{"formula": "bare, unpassivated (110) RuAl", "case": "F atom (bonded to Al of the surface) of reacted CF2 (split into CF (on Ru) and F (on Al)), surface coverage 1.00 nm⁻²", "xc": "r2SCAN+rVV10", "remark": "other products may be lower", "adsorbate–surface F–Al bond length [Å]": 1.76, "height relative to the topmost heavy atom of the surface before adsorption [Å]": 1.5}
{"formula": "(0001) surface of AlN with three fluorine atoms for every four outermost aluminum atoms", "case": "surface F atom (bonded to Al, and to Hf of the adsorbate; 0.2 Å below the adsorbate-free surface's top heavy atom; one of 2 alike) beside intact adsorbed HfCl4, surface coverage 1.00 nm⁻²", "xc": "r2SCAN+rVV10", "remark": "the slab has an unscreened polarization field; a bond of the surface opens", "F-Al bond distance [Å]": 1.72, "surface–adsorbate F–Hf bond length [Å]": 2.12}
{"formula": "bare α-Al2O3(0001)", "case": "F atom (bonded to Al of the surface; one of 3 alike) of reacted NF3 (split into NO (with O from the slab, with no bond to the surface) and 3 × F (on Al)), coverage 0.73 per nm²", "xc": "r2SCAN+rVV10", "remark": "other products may be lower", "adsorbate–surface F–Al bond length [Å]": 1.70, "height relative to the topmost heavy atom of the surface before adsorption [Å]": 2.1}
{"formula": "(2×1)-reconstructed Si(100) surface with each dimer atom capped by one F", "case": "surface F atom (bonded to Al of the adsorbate; 0.7 Å below the adsorbate-free surface's top heavy atom) beside reacted AlCl3 (split into AlCl2F (with F from the slab, on F) and Cl (on Si)), surface coverage 0.85 nm⁻²", "xc": "r2SCAN+rVV10", "remark": "other products may be lower", "surface–adsorbate F–Al bond length [Å]": 1.68}